| Formula | Symmetry | Case | Theory | Remark | O 1s XPS chemical shift vs. the equivalent site in the defect-free crystal [eV] | ΔE_B(O 1s) relative to the perfect-crystal O site average [eV] |
|---|---|---|---|---|---|---|
| InGaZnO4 | P2/m | hafnium incorporated on the indium sublattice paired with a vacancy on the zinc sublattice, Ga and Zn ordered in rows, charge -1, on the In site with 6 O at 2.17 to 2.23 Å, atom: O with 1 Hf at 1.99 Å and 2 In at 2.10 to 2.11 Å, 2.0 Å from the defect | HSE06 ΔSCF on r²SCAN geometries | such values missed their lab check | -0.90 | -1.13 |